Computed values

Calculations on Al$_{8}$Rh (space group I4/mmm) with OFR2 (remark: doubtful: it includes the strain energy of another functional's geometry) yield a formation energy of -0.22 eV/atom. With PBEsol, we obtain for a Sn$_{\mathrm{Sb}}$ center in FeZr$_{5}$Sb$_{3}$ (space group P6$_{3}$/mcm) (1 out of 12) a density of states within about 0.4 eV of the Fermi level of 0.726 states/eV per atom, a spin polarisation near the Fermi level of -2.99 %, a net spin moment of the cell of 3.897 μB and a largest spin moment on one atom of 1.449 μB.